Computed values

Nb3Pt(100) with a Nb5N6(10-10) overlayer / r2SCAN+rVV10 / work of separation 5.01 J/m² / shortest distance across 2.12 Å / contact potential -0.253 eV
MnTiO3(01-12) with a NdCd(110) overlayer / r2SCAN+rVV10 (remark: this method failed a lab check: work of separation) / work of separation 1.58 J/m²
SnO2(100) with a CaTi2O4(001) overlayer / r2SCAN+rVV10 (remark: this method failed a lab check: work of separation) / work of separation 2.43 J/m²
CaS(100) with a NaTmS2(0001) overlayer, lattice match 2 / r2SCAN+rVV10 / work of separation 0.403 J/m² / shortest distance across 2.61 Å / interface dipole -0.723 eV
Si(110) with a P(010) overlayer, lattice match 2 / r2SCAN+rVV10 / work of separation 1.16 J/m² / shortest distance across 2.29 Å / interface dipole 0.258 eV
V2GaC(10-10) with a Cr2AlC(10-10) overlayer / r2SCAN+rVV10 / work of separation 4.83 J/m² / shortest distance across 1.95 Å / contact potential 0.0801 eV
CsH(100) with a hexagonal C(0001) overlayer / r2SCAN+rVV10 (remark: this method failed a lab check: work of separation) / work of separation 0.271 J/m²
R-3m HgIn(11-20) on Pm-3m Ti3InN(100) / r2SCAN+rVV10 / work of separation 2.05 J/m² / shortest distance across 2.74 Å / contact potential 0.390 eV
KPrTe2(10-11) with a Cu2CdGeTe4(110) overlayer / r2SCAN+rVV10 / work of separation 0.538 J/m² / shortest distance across 2.47 Å / interface dipole 1.34 eV
P-4m2 AlInAs2(100) [zincblende (110)] on Pnma LaLuO3(100), fit 3 / r2SCAN+rVV10 / work of separation 1.97 J/m² / shortest distance across 1.77 Å / interface dipole 1.66 eV
Fm-3m Pt(100) on Fm-3m Ca(100) / r2SCAN+rVV10 / work of separation 3.79 J/m² / shortest distance across 2.87 Å / contact potential 2.95 eV
Si(100) with a SrMoO4(001) overlayer / r2SCAN+rVV10 / work of separation 1.15 J/m² / shortest distance across 1.65 Å / interface dipole -0.670 eV
P-3m1 Sm2O2Se(01-11) on R3m BaTiO3(11-20) / r2SCAN+rVV10 / work of separation 0.928 J/m² / shortest distance across 2.33 Å / interface dipole 0.735 eV
GaAs(111)A with an Ag2BaSnS4(010) overlayer, lattice match 2 / r2SCAN+rVV10 / work of separation 0.986 J/m² / shortest distance across 2.24 Å / interface dipole 0.0735 eV
cubic HfO2(111) with a W2C(101) overlayer / r2SCAN+rVV10 (remark: this method failed a lab check: work of separation) / work of separation 1.95 J/m²
WSe2(0001) with a CaZn2P2(0001) overlayer / r2SCAN+rVV10 / work of separation 0.413 J/m² / shortest distance across 3.02 Å / interface dipole 0.0629 eV
Pnma LaYO3(100) on F-43m ScNiSb(110), fit 2 / r2SCAN+rVV10 / work of separation 2.02 J/m² / shortest distance across 1.96 Å / interface dipole -1.09 eV
hexagonal MoTe2(0001) with a CaAgAs(0001) overlayer / r2SCAN+rVV10 / work of separation 0.483 J/m² / shortest distance across 3.24 Å / interface dipole -1.54 eV
TiC(100) with a LaS(100) overlayer / r2SCAN+rVV10 / work of separation 1.45 J/m² / shortest distance across 2.63 Å / contact potential -2.51 eV
P21/c MoO2(100) on Fm-3m Mg2Si(110) / r2SCAN+rVV10 (remark: this method failed a lab check: work of separation) / work of separation 1.46 J/m²
PtS2(0001) with a BaBiO3(20-1) overlayer / r2SCAN+rVV10 / work of separation 0.350 J/m² / shortest distance across 3.11 Å / interface dipole -1.61 eV
Te(10-10) with a PdSe2(001) overlayer / r2SCAN+rVV10 / work of separation 0.377 J/m² / shortest distance across 3.32 Å / interface dipole 0.0479 eV
AuSn(10-10) with a VB(111) overlayer, lattice match 2 / r2SCAN+rVV10 / work of separation 2.14 J/m² / shortest distance across 2.16 Å / contact potential 0.394 eV
BaTe3(101) with a Ta(111) overlayer, lattice match 2 / r2SCAN+rVV10 (remark: this method failed a lab check: work of separation) / work of separation 2.93 J/m²
Y3TaO7(010) with a K(100) overlayer, lattice match 2 / r2SCAN+rVV10 (remark: this method failed a lab check: work of separation) / work of separation 0.744 J/m²
SiGe(110) with a LaRu2(110) overlayer / r2SCAN+rVV10 (remark: this method failed a lab check: work of separation) / work of separation 3.62 J/m²
Pca21 HfO2(100) on Cmcm Ca3VN3(100) / r2SCAN+rVV10 / work of separation 1.71 J/m² / shortest distance across 2.07 Å / interface dipole 1.77 eV
I4/mmm La2BiO2(103) on Fm-3m SnTe(110) / r2SCAN+rVV10 (remark: this method failed a lab check: work of separation) / work of separation 0.744 J/m²
PtGe(001) with a Mg(0001) overlayer, lattice match 2 / r2SCAN+rVV10 / work of separation 1.85 J/m² / shortest distance across 2.56 Å / contact potential -0.926 eV
R-3m TlErS2(0001) on Fm-3m SnTe(111) / r2SCAN+rVV10 / work of separation 0.240 J/m² / shortest distance across 3.23 Å / interface dipole -0.171 eV
P4/nmm PrSF(001) on Pbcn Rh2S3(100) / r2SCAN+rVV10 / work of separation 0.422 J/m² / shortest distance across 2.60 Å / interface dipole -0.0940 eV
Fm-3m SrS(100) on F-43m InAs(100) / r2SCAN+rVV10 / work of separation 0.712 J/m² / shortest distance across 2.70 Å / interface dipole -1.43 eV